Q: What does PBEsol give for the (11-20) surface plane of TiNbCN [R3m, No. 160] (7.6 Å film)?
A: The work function is 3.57 eV.